First-principles data

Q: What does r²SCAN-D4/SMD//B3LYP-D4 give for H<sub>3</sub>O⁺-assisted hydrolysis of Ge(OH)<sub>3</sub>–OGe(OH)<sub>3</sub> (a cluster mimicking GeO<sub>2</sub>) at the Ge–O bond in water (4 further explicit waters, etchant at 1 mol/L, associative path) (remark: this method missed its lab check; in ωB97M-V/SMD it lies below a neighboring minimum, so is no barrier from that side; probably too high, as the hydronium must stay beside the bond)?
A: The G<sub>rel</sub> of the 2nd TS (H transfer, 25 °C, reference: reactants at infinite separation) is 25.4 kJ/mol and the Gibbs free energy of TS3 (H transfer) relative to the separated reactants at 25 °C is 24.0 kJ/mol.

Task: estimate the r²SCAN-D4/SMD//B3LYP-D4 result for the aqueous cleavage of the Si-O bond of Si((CH2)3NH2)(OH)2-OSiH3 (a cluster model of a low-k film or a silane's monolayer) by acid hydrolysis with H3O⁺ (3 further explicit waters, etchant at 1 mol/L, associative path) (remark: this method missed its lab check; in ωB97M-V/SMD it lies below a neighboring minimum, so is no barrier from that side).
Answer: G<sub>rel</sub> of the 2nd TS (H transfer, 25 °C, reference: reactants at infinite separation) 50.1 kJ/mol and Gibbs free energy of TS3 (Si-O bond cleavage and H transfer) relative to the separated reactants at 25 °C 45.1 kJ/mol

Q: What does ωB97M-V/SMD//B3LYP-D4 give for the aqueous silicon oxynitride etch step in which water breaks the Si-O bond of the model cluster Si(NH<sub>2</sub>)<sub>3</sub>-OSiH<sub>3</sub> with the help of NH<sub>3</sub> (3 further explicit waters, etchant at 1 mol/L, associative path) (remark: this method missed its lab check; in ωB97M-V/SMD it lies below a neighboring minimum, so is no barrier from that side)?
A: The G<sub>rel</sub> of the 2nd TS (H transfer, 25 °C, reference: reactants at infinite separation) is 47.9 kJ/mol.

Q: What does PBE0-D3(BJ)/SMD//B3LYP-D4 give for acid hydrolysis of the Si-C bond of Si(OH)<sub>3</sub>-C<sub>2</sub>H<sub>5</sub> by H<sub>3</sub>O⁺ in water (cluster model of an as-deposited or plasma-treated low-k film) (3 further explicit waters, etchant at 1 mol/L, dissociative path) (remark: this method missed its lab check; no saddle was found, so a constrained structure stands in for it; probably too high, as the hydronium must stay beside the bond)?
A: The free energy of the second transition state (formation of the Si–O bond) relative to the isolated reactants at 25 °C is 142.9 kJ/mol.

Task: estimate the ωB97M-V/C-PCM//B3LYP-D4 result for the aqueous cleavage of the Si-O bond of SiF2-O in the ring SiF2O(SiH2O) (a cluster model of strained SiO2) by water (helped by H3PO4) (3 further explicit waters, etchant at 1 mol/L, associative path) (remark: this method missed its lab check; in ωB97M-V/SMD it lies below a neighboring minimum, so is no barrier from that side).
Answer: ΔG(TS2, Si–O cleavage + 2 H transfers) vs. separated reactants at 25 °C -31.0 kJ/mol

Q: What does LC-ωPBE-D3(BJ)/SMD//B3LYP-D4 give for the attack of two HF molecules in water that cleaves the Si–O bond of Si(OSiH<sub>3</sub>)<sub>2</sub>(OH)-OH (a molecular model of SiO<sub>2</sub>) (3 further explicit waters, etchant at 1 mol/L, its parts already together, associative path) (remark: this method missed its lab check; in ωB97M-V/SMD it lies below a neighboring minimum, so is no barrier from that side)?
A: The G<sub>rel</sub> of the 2nd TS (H transfer, 25 °C, reference: reactants at infinite separation) is 50.1 kJ/mol.

Task: estimate the r²SCAN-D4/SMD//B3LYP-D4 result for aqueous etching of the Si–O linkage of the cluster Si(OH)<sub>3</sub>-OB(OH)<sub>2</sub>, modelling borosilicate glass, by two HF molecules (3 further explicit waters, etchant at 1 mol/L, its parts already together, associative path) (remark: this method missed its lab check; in ωB97M-V/SMD it lies below a neighboring minimum, so is no barrier from that side).
Answer: G<sub>rel</sub> of the 2nd TS (H transfer, 25 °C, reference: reactants at infinite separation) 21.1 kJ/mol

Q: What does r²SCAN-D4/SMD//B3LYP-D4 give for Si-Ge bond breaking by H2O, with assistance from H<sub>3</sub>PO<sub>4</sub>, in the water-solvated SiH<sub>3</sub>-GeH<sub>3</sub> cluster model of SiGe (3 further explicit waters, etchant at 1 mol/L, direct path with no adduct) (remark: this method missed its lab check; in ωB97M-V/SMD it lies below a neighboring minimum, so is no barrier from that side)?
A: The Gibbs free energy of TS2 (2 H transfers) relative to the separated reactants at 25 °C is 89.0 kJ/mol.

Q: What does ωB97M-V/SMD//B3LYP-D4 give for Si–Ge bond cleavage in SiH<sub>3</sub>-GeH<sub>3</sub> (a cluster model of SiGe) by aqueous F⁻ in the presence of NH<sub>4</sub>⁺ (3 further explicit waters, etchant at 1 mol/L, its parts already together, associative path) (remark: this method missed its lab check; no saddle was found, so a constrained structure stands in for it)?
A: The ΔG of TS2 vs. separated reactants (Si–Ge cleavage, 25 °C) is 63.1 kJ/mol and the Gibbs energy ΔG of transition state 3 (silicon–oxygen bond formation) at 25 °C with respect to the reactants at infinite separation is 66.3 kJ/mol.

Q: What does PBE0-D3(BJ)/SMD//B3LYP-D4 give for the cleavage of the Si–Ge bond by aqueous F⁻ in the SiH<sub>2</sub>(OH)-Ge(SiH<sub>3</sub>)<sub>3</sub> cluster model of SiGe (3 further explicit waters, etchant at 1 mol/L, associative path) (remark: this method missed its lab check; no saddle was found, so a constrained structure stands in for it; in ωB97M-V/SMD it lies below a neighboring minimum, so is no barrier from that side)?
A: The ΔG of TS2 vs. separated reactants (Si–Ge cleavage, 25 °C) is 21.6 kJ/mol.

Q: What does ωB97M-V/C-PCM//B3LYP-D4 give for the aqueous cleavage of the Si-O bond of Si(OSiH3)(OH)2-OSiH3 (a cluster model of SiO2) by H3PO4 (4 further explicit waters, etchant at 1 mol/L, associative path) (remark: this method missed its lab check; in ωB97M-V/SMD it lies below a neighboring minimum, so is no barrier from that side)?
A: The G<sub>rel</sub> of the 2nd TS (H transfer, 25 °C, reference: reactants at infinite separation) is 72.9 kJ/mol and the Gibbs energy ΔG of the Si–O bond-breaking transition state TS3 at 25 °C referenced to infinitely separated reactants is 68.6 kJ/mol.

Task: estimate the r²SCAN-D4/SMD//B3LYP-D4 result for Si–C bond scission by water in the low-k SiOCH cluster model Si(OH)<sub>3</sub>–CH<sub>3</sub> under aqueous conditions (6 further explicit waters, in pure water, dissociative path) (remark: this method missed its lab check; no saddle was found, so a constrained structure stands in for it).
Answer: free energy of the second transition state (formation of the Si–O bond) relative to the isolated reactants at 25 °C 117.4 kJ/mol

Q: What does ωB97M-V/C-PCM//B3LYP-D4 give for Si–Si bond cleavage in the SiGe cluster model Si(OH)<sub>3</sub>-Si(SiH<sub>3</sub>)<sub>2</sub>GeH<sub>3</sub> by OH⁻ in aqueous solution (3 further explicit waters, etchant at 1 mol/L, associative path) (remark: this method missed its lab check; in ωB97M-V/SMD it lies below a neighboring minimum, so is no barrier from that side)?
A: The Gibbs energy change from the separated reactants to transition state 2 (Si–Si bond scission) at 25 °C is -6.3 kJ/mol.